Simulation summary

formula	symmetry	case	method	remark	result
α-alumina	-	O_i-H_i complex, charge state -1, C1 symmetry	RPBE at r2SCAN's lattice	-	length of the H–O bond at the defect center in a supercell of 80 lattice sites with single-k-point sampling 1.007 Å; r(H···O) (defect H to nearest acceptor it faces, 80-site cell, 1×1×1 k-mesh) 1.363 Å; ⟨d(O–Al)⟩ (defect O, 3 neighbors, 80-site cell, 1 k-point) 1.875 Å
ordered Hf0.5Zr0.5O2	Pc	O_i-H_i complex, C1-symmetry defect of charge +1 at a 3-fold coordinated oxygen site, polar orthorhombic structure with alternating (001) layers of hafnium and zirconium	r2SCAN	-	d(H–O) at the defect 0.970 Å; H···A distance (A = nearest acceptor faced by the defect H, here O) 2.117 Å; O–O bond length at the defect 1.447 Å; net spin magnetic moment 0 μB
wurtzite beryllium oxide	P6_3mc	H_i, q = +1, C3v	PBEsol at r2SCAN's lattice	-	d(H–O) at the defect 0.973 Å; H···A distance (A = nearest acceptor faced by the defect H, here O) 2.126 Å
zinc oxide	-	H_i-Na_Zn complex, Cs geometry, charge q = 0	RPBE at r2SCAN's lattice	-	d(H–O) at the defect 0.979 Å; H···A distance (A = nearest acceptor faced by the defect H, here O) 2.144 Å
argutite (germanium dioxide)	-	H_i-Ga_Ge complex, charge state 0, C1 symmetry	PBEsol at r2SCAN's lattice	-	d(H–O) at the defect 1.008 Å; H···A distance (A = nearest acceptor faced by the defect H, here O) 1.862 Å
rutile SnO2	P42/mnm	vacancy of Sn next to interstitial H, charge -3, C1 but nearly Cs symmetry	RPBE at r2SCAN's lattice	further local modes may be missing	d(H–O) at the defect 0.986 Å; H···A distance (A = nearest acceptor faced by the defect H, here O) 2.281 Å
low quartz (silica)	-	H_i-Al_Si complex, charge state 0, C1 symmetry	PBEsol at r2SCAN's lattice	-	d(H–O) at the defect 0.996 Å; H···A distance (A = nearest acceptor faced by the defect H, here O) 2.096 Å
monoclinic zirconia	-	H_i-F_i complex, charge state 0, C1 symmetry	PBEsol at r2SCAN's lattice	the structure may be metastable in r2SCAN	d(H–O) at the defect 0.990 Å; H···A distance (A = nearest acceptor faced by the defect H, here O) 1.79 Å; d_min(F–Zr) at the defect 2.123 Å
IGZO	P2/m	H_i-Va_Zn complex, row-ordered Ga/Zn, charge state -1, Cs symmetry	HSE06 at r2SCAN's lattice	-	d(H–O) at the defect 0.975 Å; H···A distance (A = nearest acceptor faced by the defect H, here O) 2.352 Å
zircon-type hafnium silicate	-	H_i-Y_Hf complex, charge state 0, C1 symmetry	r2SCAN	-	d(H–O) at the defect 0.991 Å; H···A distance (A = nearest acceptor faced by the defect H, here O) 1.913 Å; net spin magnetic moment 0 μB
bixbyite indium oxide	-	H_i-Ga_In complex, charge state +1, C1 symmetry	r2SCAN	-	d(H–O) at the defect 0.983 Å; H···A distance (A = nearest acceptor faced by the defect H, here O) 1.777 Å; net spin magnetic moment 0 μB
MgO	Fm-3m	vacancy of Mg next to interstitial H, charge -1, C4v symmetry	HSE06 at r2SCAN's lattice	-	d(H–O) at the defect 0.978 Å; H···A distance (A = nearest acceptor faced by the defect H, here O) 2.442 Å
baddeleyite-type hafnium oxide	-	H_i-Y_Hf complex, charge state 0, C1 symmetry	r2SCAN	-	d(H–O) at the defect 0.976 Å; H···A distance (A = nearest acceptor faced by the defect H, here O) 1.901 Å; net spin magnetic moment 0 μB
beta-Ga2O3	C2/m	Ca on Ga's site next to interstitial H, charge 0, at a 6-fold site of Ga, C1 symmetry	HSE06 at r2SCAN's lattice	-	length of the H–O bond at the defect center in a supercell of 80 lattice sites with single-k-point sampling 0.998 Å; r(H···O) (defect H to nearest acceptor it faces, 80-site cell, 1×1×1 k-mesh) 1.635 Å
disilicon dinitride oxide	Cmc2_1	H_i-Va_Si complex, charge state -3, C1 symmetry	RPBE at r2SCAN's lattice	-	d(H–O) at the defect 1.013 Å; H···A distance (A = nearest acceptor faced by the defect H, here N) 1.81 Å
molybdenite (molybdenum disulfide)	P6_3/mmc	H_i-O_S complex, 2H, expt. lattice, q = +1, defect point group C_3v	RPBE	-	d(H–O) at the defect 0.979 Å
cubic yttrium oxide	-	H_i-Al_Y complex, charge state +1, C1 symmetry	r2SCAN	the structure may be metastable in r2SCAN	d(H–O) at the defect 0.985 Å; H···A distance (A = nearest acceptor faced by the defect H, here O) 1.818 Å; mean Al–O distance (defect Al to 4 O neighbours) 1.838 Å; net spin magnetic moment 0 μB
anatase titanium dioxide	-	H_i-F_O complex, net charge +2, C1 with pseudo-Cs symmetry	RPBE at r2SCAN's lattice	the defect's name may not fit its relaxed structure	d(H–O) at the defect 0.981 Å; H···A distance (A = nearest acceptor faced by the defect H, here O) 2.163 Å; mean F–Ti distance (defect F to 2 Ti neighbours) 2.073 Å